[BEEF-vdW] tetragonal LaRhGe(1 1 0) slab (I4_1md), 12.2 Å thick film: WF = 3.6 eV
[DFT (PBEsol)] hexagonal TiNb2Zn6 (P6/mmm), neutral H at an interstitial site, 27-atom cell, chemical potentials of the pure elements: defect formation enthalpy ΔHf = -0.1 eV